First-principles data

Calculations on the pre-reactive complex of the gas-phase protonolysis reaction CrO2Cl2 + HN(CH3)2 -> CrO2(N(CH3)2)Cl + HCl (total electron spin 0) with r2SCAN-D4//ωB97X-D3(BJ) (remark: not checked against measurements) yield a H(298 K) − ΣH(free reactants, 298 K) of -60.1 kJ/mol.

Calculations on the product complex for the gas-phase ligand-exchange reaction Hf(C2H5)Cl3 + Zn(C2H5)2 → Hf(C2H5)2Cl2 + Zn(C2H5)Cl (total electron spin 0) with ωB97M-V//ωB97X-D3(BJ) (remark: not checked against measurements) yield a H(298 K) − ΣH(free reactants, 298 K) of -40.0 kJ/mol.

Calculations on the product complex for the gas-phase ligand-exchange reaction WO(C2H5)F3 + Zn(C2H5)2 → WO(C2H5)2F2 + Zn(C2H5)F (total electron spin 0) with ωB97M-V//ωB97X-D3(BJ) (remark: not checked against measurements) yield a H(298 K) − ΣH(free reactants, 298 K) of -72.5 kJ/mol.

Calculations on the product complex of the gas-phase abstraction Co(tmeda)Cl2 + OH → Co(CH3N(CH3)CH2CHN(CH3)CH3)Cl2 + H2O (triplet; tmeda: tetramethylethylenediamine) with PW6B95-D3(BJ)//ωB97X-D3(BJ) (remark: not checked against measurements; spin-contaminated) yield a H(298 K) − ΣH(free reactants, 298 K) of -162.4 kJ/mol.

Calculations on the reactant complex of the gas-phase protolysis Pt(CH3)(cod)F + HF → Pt(cod)F2 + CH4 (singlet; cod: 1,5-cyclooctadiene) with PW6B95-D3(BJ)//ωB97X-D3(BJ) (remark: not checked against measurements) yield a H(298 K) − ΣH(free reactants, 298 K) of -61.5 kJ/mol.

With ωB97M-V//ωB97X-D3(BJ), we obtain for an intermediate of the gas-phase ligand exchange Sn(CH3)Cl + Al(CH3)3 → Sn(CH3)2 + Al(CH3)2Cl (singlet, with both the old and the new bonds) (remark: not checked against measurements) a H(298 K) − ΣH(free reactants, 298 K) of -88.8 kJ/mol.

Calculations on the product complex for the gas-phase ligand-exchange reaction WH(O)2Cl + SiH4 → WH2(O)2 + SiH3Cl (total electron spin 0) with r2SCAN-D4//ωB97X-D3(BJ) (remark: not checked against measurements) yield a H(298 K) − ΣH(free reactants, 298 K) of 39.0 kJ/mol.

With PBE0-D3(BJ)//ωB97X-D3(BJ), we obtain for the reactant complex of the gas-phase ligand exchange TiCpCl3 + AlCl3 → TiCl4 + AlCpCl2 (total electron spin 0) (remark: not checked against measurements) a H(298 K) − ΣH(free reactants, 298 K) of -77.0 kJ/mol.

With PBE0-D3(BJ)//ωB97X-D3(BJ), we obtain for the associated product pair Co(acac)I + SiH2IOC(CH3)(CHC(CH3)(O)) of the gas-phase ligand exchange between Co(acac)2 and SiH2I2 (quartet; acac: acetylacetonate) (remark: not checked against measurements) a H(298 K) − ΣH(free reactants, 298 K) of -85.7 kJ/mol.

Calculations on the product complex for the gas-phase ligand-exchange reaction SiHCl2CH3 + Al(CH3)3 → SiCl2(CH3)2 + AlH(CH3)2 (total electron spin 0) with r2SCAN-D4//ωB97X-D3(BJ) (remark: not checked against measurements) yield a H(298 K) − ΣH(free reactants, 298 K) of -49.8 kJ/mol.

Calculations on the gas-phase IrH(CO)4···Zn(C2H5)2 adduct formed prior to ligand exchange to Ir(C2H5)(CO)4 and ZnH(C2H5) (total electron spin 0) with PW6B95-D3(BJ)//ωB97X-D3(BJ) (remark: not checked against measurements) yield a H(298 K) − ΣH(free reactants, 298 K) of -17.1 kJ/mol.

Calculations on the gas-phase ReCl5···Zn(C2H5)2 adduct formed prior to ligand exchange to Re(C2H5)Cl4 and Zn(C2H5)Cl (2S+1 = 3) with ωB97M-V//ωB97X-D3(BJ) (remark: not checked against measurements; strong spin-orbit coupling is left out) yield a H(298 K) − ΣH(free reactants, 298 K) of -23.8 kJ/mol.

Calculations on an intermediate of the gas-phase ligand exchange Hf(N(CH3)2)3Cp + AlCl3 → Hf(N(CH3)2)2CpCl + Al(N(CH3)2)Cl2 (spin singlet, new bonds made and old ones not yet broken, off-path) with r2SCAN-D4//ωB97X-D3(BJ) (remark: not checked against measurements) yield a H(298 K) − ΣH(free reactants, 298 K) of -183.0 kJ/mol.

Calculations on a gas-phase intermediate of the ligand exchange VCl4 + Al(N(CH3)2)3 → V(N(CH3)2)Cl3 + Al(N(CH3)2)2Cl (doublet, with both the old and the new bonds, off the path) with PW6B95-D3(BJ)//ωB97X-D3(BJ) (remark: not checked against measurements) yield a H(298 K) − ΣH(free reactants, 298 K) of -142.6 kJ/mol.

With PW6B95-D3(BJ)//ωB97X-D3(BJ), we obtain for the product complex for the gas-phase ligand-exchange reaction WCl5 + Al(C2H5)3 → W(C2H5)Cl4 + Al(C2H5)2Cl (S = 1/2) (remark: not checked against measurements; strong spin-orbit coupling is left out) a H(298 K) − ΣH(free reactants, 298 K) of -178.3 kJ/mol.

With r2SCAN-D4//ωB97X-D3(BJ), we obtain for the reactant complex of the gas-phase abstraction Ti(N(CH3)2)2Cl2 + H → Ti(CH3NCH2)(N(CH3)2)Cl2 + H2 (doublet) (remark: not checked against measurements) a H(298 K) − ΣH(free reactants, 298 K) of -1.7 kJ/mol.

Calculations on the pre-reactive complex for the protonolysis reaction Sc(NH2)2Cl + NH3 → Sc(NH2)3 + HCl in the gas phase (total electron spin 0) with PBE0-D3(BJ)//ωB97X-D3(BJ) (remark: not checked against measurements) yield a H(298 K) − ΣH(free reactants, 298 K) of -115.1 kJ/mol.

With r2SCAN-D4//ωB97X-D3(BJ), we obtain for the pre-reactive complex for the protonolysis reaction InF3 + CH3SH → In(CH3S)F2 + HF in the gas phase (total electron spin 0) (remark: not checked against measurements) a H(298 K) − ΣH(free reactants, 298 K) of -109.3 kJ/mol.

With r2SCAN-D4//ωB97X-D3(BJ), we obtain for the reactant complex of the gas-phase reaction MoCp2 + cyclo[NHSiH2NHSiH2] → MoH(cyclo[NSiH2NHSiH2])Cp2 (triplet; second reactant: a molecular model of a silazane ring of two Si; surface modeled: silicon nitride) (remark: not checked against measurements; a structure keeps a stray imaginary mode) a H(298 K) − ΣH(free reactants, 298 K) of -20.6 kJ/mol.

With PW6B95-D3(BJ)//ωB97X-D3(BJ), we obtain for the reactant complex of the gas-phase abstraction Ni(dmap)2 + CH3 → Ni(CH3N(CH2)CH2CH(CH3)O)(dmap) + CH4 (doublet; dmap: 1-dimethylamino-2-propoxide) (remark: not checked against measurements) a H(298 K) − ΣH(free reactants, 298 K) of -12.4 kJ/mol.

With PBE0-D3(BJ)//ωB97X-D3(BJ), we obtain for the reactant complex of the gas-phase ligand exchange Cu(dmap)2 + Zn(C2H5)2 → Cu(C2H5)(dmap) + Zn(C2H5)(dmap) (doublet; dmap: 1-dimethylamino-2-propoxide) (remark: not checked against measurements) a H(298 K) − ΣH(free reactants, 298 K) of -64.8 kJ/mol.

With r2SCAN-D4//ωB97X-D3(BJ), we obtain for the product complex for the gas-phase ligand-exchange reaction InF3 + Ga(CH3)3 → In(CH3)F2 + Ga(CH3)2F (total electron spin 0) (remark: not checked against measurements) a H(298 K) − ΣH(free reactants, 298 K) of -285.0 kJ/mol.

With PW6B95-D3(BJ)//ωB97X-D3(BJ), we obtain for the gas-phase Al(CH3)2Cl···SiH2I2 adduct formed prior to ligand exchange to Al(CH3)ClI and SiH2ICH3 (total electron spin 0) (remark: not checked against measurements) a H(298 K) − ΣH(free reactants, 298 K) of -35.7 kJ/mol.

With PBE0-D3(BJ)//ωB97X-D3(BJ), we obtain for an intermediate in the gas-phase ligand-exchange reaction YCl3 + Al(C2H5)3 → Y(C2H5)Cl2 + Al(C2H5)2Cl (singlet, with both the reactant and the product bonds) (remark: not checked against measurements) a H(298 K) − ΣH(free reactants, 298 K) of -150.7 kJ/mol.